DFT results

## rhombohedral perovskite lanthanum aluminium oxide, point defect Ni_{Al}, charge +1, atom: O with 1 Ni at 1.88 Å, 1 Al at 1.98 Å and 4 La at 2.50 to 2.90 Å, 1.9 Å from the defect
r²SCAN results
QTAIM atomic charge of O in the ground state: -1.29 e
Bader charge difference Δq of O (defective minus pristine crystal): 0.27 e

## splitting of adsorbed Al(C2H5)2Cp into adsorbed Al(C2H5)2 and adsorbed cyclopentadienyl on Al/Sc-terminated Al3Sc(111)
harmonic transition-state theory on optB88-vdW//rev-vdW-DF2 results
remark: the same calculation in rev-vdW-DF2 missed its lab check on barriers; an adsorbate's ring lies on the surface, and has nearly left its metal
log10(kf/s⁻¹) at 200 °C: 12.4
log10(kf/s⁻¹) at 300 °C: 12.6
log10(kf/s⁻¹) at 400 °C: 12.8

## solution-phase reaction Si(OH)3(OCH2CH3) + H3PO4 → CH3CH2OH + Si(OH)3(OP(O)(OH)2) with water as the solvent, undissociated molecules at 1 mol/L in pure water, no explicit solvent
ωB97M-V/C-PCM//B3LYP-D4 results
remark: checked against only a few measurements
G(products) − G(reactants) at 25 °C: -3.9 kJ/mol

## amorphous In-Zn oxide (In:Zn = 5:1), O atom (neighbours Zn at 2.00 Å (which has 5 O), In at 2.09 Å (6 O), In at 2.12 Å (6 O); 2.66 Å from the defect) at an O vacancy (charge +2; the missing O was bonded to 4 In; nearest metals In at 2.0 Å, In at 2.5 Å, In at 2.9 Å, In at 3.0 Å and Zn at 3.2 Å), 1 eV broadening, energy scale calibrated to ZnO's measured peak
LAK with a full core hole on r²SCAN geometries results
remark: such values missed their lab check; a learned potential made the glass; includes a lasting rearrangement of the glass
O K-edge absorption threshold (taken at a cross-section of 0.25 Mb): 530.85 eV
normalized first moment of the O K-edge XAS spectrum over 528–548 eV: 538.29 eV
O K-edge NEXAFS peak position (1st of 2): 533.0 eV
O K-edge NEXAFS peak energy (2nd peak out of 2): 538.3 eV

## surface reaction Ta(CH3O)5(NH2)(ads) → Ta(CH3OH)(CH3O)4(NH)(ads) on N-terminated ε-TaN(10-11)
harmonic transition-state theory on rev-vdW-DF2 results
remark: this method missed its lab check on barriers; the barrier may be far too high, as the path may not begin at the reactant's lowest pose; only an estimate, as no saddle converged
log10(kf/s⁻¹) at 200 °C: 6.6
log10(kf/s⁻¹) at 300 °C: 8.1
log10(kf/s⁻¹) at 400 °C: 9.1
lg(k_rev/s⁻¹) at 300 °C: 7.4

## reaction Cu(hfac)(cod)(g) + 1/2 CH3CH2OH(g) → Cu(s) + Hhfac(g) + cod(g) + 1/2 CH3CHO(g), Hhfac: hexafluoroacetylacetone (enol), cod: 1,5-cyclooctadiene, hfac: hexafluoroacetylacetonate
r²SCAN+rVV10//rev-vdW-DF2 results
remark: this method missed its lab check, putting depositions too far uphill
electronic contribution to the reaction energy: 0.56 eV
Gibbs reaction energy at 200 °C, all gases at 1 bar each: -0.37 eV
Gibbs reaction energy at 300 °C, all gases at 1 bar each: -0.55 eV
Gibbs reaction energy at 400 °C, all gases at 1 bar each: -0.72 eV

## gas-phase ligand exchange MoCp(CO)2(NO) + Al(CH3)3 → Mo(CH3)(CO)2(NO) + Al(CH3)2Cp
ωB97X-D3(BJ) results
Mo-C distance (new bond, first product): 2.17 Å
Mayer bond order of the new Mo-C bond in the first product: 0.88
Mo Hirshfeld charge (first product): 0.53 e
interatomic distance R(Al-C) of the newly created bond in the second product: 2.26 Å
Al–C Mayer bond order in the second product (new bond): 1.88
q_Hirshfeld(Al) in product 2: 0.50 e

## oxygen vacancy in 2:3:1 amorphous In-Ga-Zn oxide (In:Ga:Zn cation ratio), Fermi level at the conduction band minimum, against ½O2
HSE06 (relaxed in HSE06) results
remark: a learned potential made the glass; not checked against measurements
standard deviation over samples of the lowest formation energy plus long-range migration barrier, charge +2: 0.18 eV

## amorphous In-Zn mixed oxide with a molar In-to-Zn ratio of 1:5, O atom (bonded to 1 In and 3 Zn; 2.86 Å from the defect) at interstitial H (charge -1; as a hydroxyl; nearest metals Zn at 2.3 Å, Zn at 2.3 Å, Zn at 2.5 Å, Zn at 2.5 Å and In at 2.6 Å)
LAK on r²SCAN geometries results
remark: such values missed their lab check; a learned potential made the glass; it may ionize in a larger cell; metals trap two of the electrons, and in HSE06 such forms are almost never as stable as charge +1
¹⁷O quadrupole coupling constant (C_Q): 2.52 MHz

## single Ga atom on freestanding monolayer 1H-WSe2 with one W and three adjacent Se atoms removed from the upper face
HSE06+rVV10 on r²SCAN+rVV10 geometries results
remark: not checked against measurements; leaving the opening costs more
trans-sheet penetration energy barrier measured from the deepest adsorption or binding site: 0.94 eV

## SiCl4* → SiCl3* + Cl* elementary reaction on Si-terminated PtSi ((011) facet, axes b < a < c) with an Pt precoverage of 10.1 per nm², 1.58 nm² cell
harmonic transition-state theory on optB88-vdW//rev-vdW-DF2 results
remark: the same calculation in rev-vdW-DF2 missed its lab check on clean surfaces' barriers
log10(kf/s⁻¹) at 200 °C: 9.3
log10(kf/s⁻¹) at 300 °C: 9.8
log10(kf/s⁻¹) at 400 °C: 10.1
reactive sticking coefficient at 300 °C (log10): -0.3

## HF/H3O⁺ attack on the Si-N bond of SiF2-NH in the cyclic Si3N4 model cluster SiF2NH(SiH2NH)3 in aqueous solution, 3 further explicit waters, etchant at 1 mol/L, its parts already together, associative path
LC-ωPBE-D3(BJ)/SMD//B3LYP-D4 results
remark: this method missed its lab check
free energy of the pre-reaction complex with respect to the isolated reactants at 25 °C: 16.6 kJ/mol
ΔG(separated reactants → TS1) for Si-F formation with 2 H transfers at 25 °C: 33.6 kJ/mol
ΔG for forming the first intermediate, an adduct, from the separate reactants at 25 °C: -1.4 kJ/mol
relative free energy at 25 °C of the adduct formed as the second intermediate, with the sum of the isolated reactants set to zero: -21.5 kJ/mol
product-complex free energy at 25 °C, referenced to the free reactants: -77.8 kJ/mol

## the aqueous cleavage of the B-O bond of B(OH)2-OSi(OH)3 (a cluster model of borosilicate glass) by F⁻, 1 further explicit water, etchant at 1 mol/L, associative path
PBE0-D3(BJ)/SMD//B3LYP-D4 results
remark: this method missed its lab check; with so few waters the barrier may be far off
effective activation Gibbs energy at 25 °C (maximum rise above the lowest preceding minimum, reactants included): 81.4 kJ/mol
log10 of the Eyring rate constant per bond (s⁻¹) at 25 °C and 1 M etchant: -1.5

## amorphous In-Ga mixed oxide with a molar In-to-Ga ratio of 3:1, In atom (with a share of the trapped electrons; neighbours O at 2.13, 2.20, 2.22 and 2.37 Å; nearest metal In at 2.88 Å; 4.44 Å from the defect) at interstitial H (charge -1; as a hydroxyl; nearest metals In at 2.5 Å, Ga at 2.7 Å, In at 2.8 Å, In at 2.8 Å and In at 3.1 Å)
r²SCAN results
remark: not checked against measurements; a learned potential made the glass; metals trap two of the electrons, and in HSE06 such forms are almost never as stable as charge +1; without the cell's charged background, about 0.2 eV higher per unit of positive charge; with the core hole its sign may differ
initial-state In 1s core-level shift (CLS) from the mean In binding energy in the defect-free film: 0.04 eV
In 1s binding energy shift in the initial-state approximation, relative to the same atom without the defect: 0.30 eV

## 2×2 In adatom structure of clean InN(000-1), reaction N2H4(g) → NH2* + NH2* (dissociative adsorption; NH2 goes to the In adatom and NH2 to the N rest atom) at an adatom and the nearest rest atom (bare In and bare N), 1.30 nm² cell
r²SCAN+rVV10 results
N-In bond length of the newly formed bond in the product: 2.06 Å
length of the newly formed N-N bond in the product: 1.48 Å

## a free-standing (112) film of 8 cation layers cut from tetragonal (P42/nmc) Hf0.5Zr0.5O2, indexed on a 3.6 × 3.6 × 5.2 Å cell, Hf and Zr in alternate planes, with 1 × (O replaced by NH) on each face per 37 Å² cell
r²SCAN+rVV10 results
remark: not checked against measurements; it may have no barrier to the lower form; only metastable
in-plane cation–anion polar displacement magnitude δ∥ at the film center: 0.039 Å
magnitude of the out-of-plane cation–anion polar displacement at the film center: 0.000 Å

## bixbyite In2O3 (Ia-3), Re on In's site, on the In site with 6 O neighbours at a mean 2.18 Å, net spin 2 μB at charge +2 and 3 μB at charge +1, in a metastable form at charge +2
r²SCAN results
remark: the host also self-traps holes; from an extrapolated curve; such barriers missed their lab check, and real ones can be far lower
classical barrier for hole capture at charge state +1 (configuration-coordinate diagram): 0.08 eV
nonradiative hole capture barrier in the Marcus approximation, charge state +1 before capture: 0.07 eV

## prereaction complex for the ligand exchange ZrH2Cl2(g) + AlH3(g) → ZrH3Cl(g) + AlH2Cl(g), singlet
ωB97M-V//ωB97X-D3(BJ) results
remark: not checked against measurements
enthalpy relative to the separated reactants at 298 K: -171.8 kJ/mol

## GaN (P63mc), recoiling Ga atom, wurtzite structure, bonded to 4 N, 192-atom cell at 0 K, kicked along [0.91 -0.22 -0.69 -1], 48° from pointing at a bonded neighbour, on a line that passes 0.9 Å from the N atom 4.5 Å ahead, one trajectory after a recoil of 29.7 eV
r²SCAN molecular dynamics results
potential energy increase ΔU with respect to the ideal lattice after 652.6 fs: 15.46 eV

## SiH4 adsorbed on Si-terminated CoSi2(111) precovered with 3.4 ethylcyclopentadienyl (EtCp) per nm², 1.49 nm² cell
rev-vdW-DF2 results
remark: the layer has a lower arrangement that the search missed
net charge of the adsorbed species by Bader analysis: 0.00 e
adsorption-induced work function change: 0.05 eV
maximum harmonic vibrational wavenumber of the adsorbate: 2197 cm-1

## m-hafnium(IV) oxide, (H_{i} + W_{Hf}) complex, charge 0, C1 symmetry
RPBE at r²SCAN's lattice results
H–W bond length at the defect: 1.665 Å

## clean InP(110) slab, surface In atom (bonded to 3 P, and to O of the adsorbate; 0.5 Å below the adsorbate-free surface's top heavy atom) beside intact adsorbed H2O2, coverage 0.68 per nm²
r²SCAN ΔSCF on r²SCAN+rVV10 geometries results
remark: its lab check passed, but had no case like this; its calibration, in a metal, may not carry over; at best metastable, as a reacted form is lower
EB(In 3d5/2) (adsorbate-free surface E_vac = 0, calibrated to one experimental line): 449.36 eV

## MgF2 (110), ligand transfer F* + AlCl2(CH3) → Cl* + AlFCl(CH3), which hands Cl to a top Mg atom (originally bonded to 5 F), 1.58 nm² cell
r²SCAN+rVV10 results
remark: not checked against measurements
E(most strongly bound state found) − E(separated reactants): -2.48 eV

## a bilayer of α-In2Se3-type In2S3 (fourfold side up) on α-In2Se3-type In2S3 (fourfold side down) in AbBcA BaCcB stacking, at -2% biaxial strain, sites lettered from the bottom, anions in capitals
rev-vdW-DF2 with spin-orbit coupling results
remark: not checked against measurements; a layer's own planes slip at some shifts, so it may keep its form only by symmetry
⟨φ⟩_top − ⟨φ⟩_bottom (layer averages of the electrostatic potential at the atoms): 12.9 mV